ScZnGaSi (Pmmm) by GGA-PBEsol → Poisson's ratio (Hill average) 0.275, longitudinal speed of sound in a polycrystal 5.394 km/s, transverse speed of sound in a polycrystal 3.004 km/s, elastic Debye temperature 398.1 K
TiMo7 (P4/mmm) by AM05 → volume 15.2 Å³/atom
Zn3S2Se (R3m), +4.5% equibiaxial strain in (0001) by Stillinger-Weber (force field) → energy relative to the unstrained cell 34.70 meV/atom, mean in-plane stress, positive in tension 5.908 GPa
HfZr2TiO8 (P-42m), +1% biaxial strain in the (100) plane by GGA-PBEsol → energy relative to the unstrained cell 2.849 meV/atom, mean in-plane stress, positive in tension 4.194 GPa
Sc2InS (R-3m) by GGA-PBEsol (remark: without LO-TO splitting) → top optical phonon 370 cm-1
Cs2SnCl2I2 (I4/mmm) by PET-OMAD-S+D3(BJ) (machine-learned potential) → energy of formation -1.61 eV/atom
ordered FrZn0.5Cd0.5I3 (P-3m1), in the Fr2MgZnI6 lattice by HSE06 hybrid DFT → calculated band gap 2.91 eV
LaScRhSi2 (I-4m2) by r2SCAN meta-GGA → resistivity from phonons at 300 K (in the basal plane) 58.67 μΩ cm, resistivity from phonons at 300 K (along c) 82.01 μΩ cm, electron-phonon coupling constant λ 0.541, electrons' mean free path at 300 K 3.690 nm
Ga2Sb (P63/mmc) by r2SCAN meta-GGA (remark: doubtful) → density of states within about 0.2 eV of the Fermi level 0.367 states/eV per atom
TaCu (P-6m2), on the lattice of TaAl by r2SCAN meta-GGA → density of states within about 0.2 eV of the Fermi level 0.610 states/eV per atom, mean Fermi velocity 4.275 10⁵ m/s, Drude plasma energy (mean over directions) 4.436 eV, Drude plasma energy (in the basal plane) 4.482 eV, Drude plasma energy (along c) 4.341 eV, resistivity times mean free path, ρλ (mean over directions) 12.40 10⁻¹⁶ Ω m²
Ba2CuNiO4 (C2/m), (001) biaxial strain, ε∥ = -3%, ε⊥ = 0 by HSE06 hybrid DFT → mean distance to the nearest neighbour 2.066 Å, shortest distance from Cu to its first shell of neighbours 1.939 Å, longest distance from Cu to its first shell of neighbours 1.939 Å
Cs3At2IBr3Cl3 (Cm) by PET-MAD-S 1.6+D3(BJ) (machine-learned potential) → lowest optical phonon at the zone centre (negative if imaginary) 31.29 cm⁻¹
Nb2TiSnS8 (P-1), under uniaxial strain of -1.5% in the [001] direction by rVV10 → density of states within about 0.4 eV of the Fermi level 0.434 states/eV per atom, energy relative to the unstrained cell 1.727 meV/atom, uniaxial stress, positive in tension -1.690 GPa
AlB2-type ScB2 (P6/mmm), +1.6% biaxial strain in the (0001) plane, other dimensions held by DFT-LDA → density of states within about 0.2 eV of the Fermi level 0.305 states/eV per atom, mean Fermi velocity 5.989 10⁵ m/s, energy relative to the unstrained cell 8.815 meV/atom, mean in-plane stress, positive in tension 8.881 GPa
Al4N2PSb (Pm), under uniaxial strain of +0.5% in the [001] direction by GGA-PBEsol → density of states within about 0.2 eV of the Fermi level 0.118 states/eV per atom, energy relative to the unstrained cell 0.160 meV/atom, uniaxial stress, positive in tension 0.590 GPa
HfZrCoNi (Amm2), +2% equibiaxial strain in (001) by GGA-PBEsol → lowest optical phonon at the zone centre (negative if imaginary) 114.6 cm⁻¹
Au2GeS3 (Cc) by optB88-vdW → mean electron mass 0.21 m_e
Nb2Si (I4/mcm) by r2SCAN meta-GGA → density of states within about 0.2 eV of the Fermi level 0.643 states/eV per atom, Drude plasma energy (mean over directions) 3.221 eV, Drude plasma energy (in the basal plane) 2.757 eV, Drude plasma energy (along c) 3.991 eV, resistivity times mean free path, ρλ (mean over directions) 18.59 10⁻¹⁶ Ω m², resistivity times mean free path, ρλ (in the basal plane) 23.03 10⁻¹⁶ Ω m²
InSbO4 (Cmcm) by r2SCAN meta-GGA → calculated smallest direct gap 1.566 eV
Ti8NbVCo2 (I4/mmm), +3% equibiaxial strain in (001) by HSEsol+SOC → density of states within about 0.4 eV of the Fermi level 1.120 states/eV per atom
KNa2BiO4 (I-42m) by GGA-PBEsol → elastic Debye temperature 226.4 K
AgTlGeF6 (P312) by r2SCAN meta-GGA (remark: doubtful: two programs disagree under PBEsol) → lattice constant c 5.355 Å
HfZrNbN2 (R3m) by PET-OMAD-S (machine-learned potential) → elastic constant C44 97.82 GPa, Poisson's ratio (Hill average) 0.293, longitudinal speed of sound in a polycrystal 5.965 km/s, transverse speed of sound in a polycrystal 3.227 km/s, elastic Debye temperature 452.9 K
cubic Laves phase TaCo2 by PBEsol+SOC → density of states within about 0.2 eV of the Fermi level 1.449 states/eV per atom, largest spin moment on one atom 0.358 μB, largest orbital moment on one atom, in size 0.028 μB